First-principles data

Calculations on the (001) surface of tetragonal LaRh2Si2 (space group I4/mmm, #139) (terminated by a half layer of La over Si) with r2SCAN yield a mean in-plane tensile surface stress of 1.1 N/m.